Calculated properties

## In2Al6As3Sb5 (space group R3m), Te substituting for Sb (site 5 of 5), 1 in 15
GAM results
remark: doubtful: it includes the strain energy of another functional's geometry
substitution energy E_sub: 0.50 eV

## Ti2CoCu3Al2 (space group Pm), Hg substituting for Al (5-fold site), 1 in 8
PET-MAD-S 1.6 (machine-learned potential) results
substitution energy E_sub: 1.30 eV

## Cu1 La4 O7 (space group C2/m), Ba atom occupying a La lattice site (Ba_La) (8-fold site), 1 in 12
r2SCAN+SOC results
remark: doubtful: it includes the strain energy of another functional's geometry
substitution energy E_sub: 3.38 eV

## IrPd3As8 (space group R-3), Sb substituting for As (next to 1 As and 3 Pd), 1 in 16
r2SCAN meta-GGA results
substitution energy E_sub: 0.24 eV

## Mg1 Te7 Zn6 (space group R3m), Ga atom occupying a Zn lattice site (Ga_Zn) (site 5 of 6), 1 in 18
HSE06 hybrid DFT results
remark: doubtful: it includes the strain energy of another functional's geometry
substitution energy E_sub: 1.50 eV

## Rh1 Ta1 Zr2 (space group P4/mmm), Hf atom occupying a Ta lattice site (Hf_Ta), 1 in 8
DFT (PBEsol) results
substitution energy E_sub: -0.11 eV

## Sb1 Sc4 Te3 (space group C2/m), Se atom occupying a Te lattice site (Se_Te) (site 1 of 2), 1 in 18
HSE06 hybrid DFT results
substitution energy E_sub: -0.72 eV

## Hg2SSe (space group I-42d), Bi substituting for Se, 1 in 10
DFT (PBEsol) results
substitution energy E_sub: 1.62 eV

## A15 Nb3Al (space group Pm-3n), Rh substituting for Nb, 1 in 24
r2SCAN+SOC results
substitution energy E_sub: -1.31 eV

## Ru4 Sc3 V1 (space group P4/mmm), Mg atom occupying a Sc lattice site (Mg_Sc) (14-fold site), 1 in 12
r2SCAN+SOC results
substitution energy E_sub: 1.36 eV

## Ca3 N3 V1 (space group Cmcm), Cr atom occupying a vanadium lattice site (Cr_V), 1 in 4
r2SCAN+rVV10 results
substitution energy E_sub: 1.21 eV

## Al1 Ge1 O5 Y1 (space group Pbam), Sn atom occupying an Al lattice site (Sn_Al), 1 in 4
r2SCAN+D3(BJ) results
substitution energy E_sub: 7.31 eV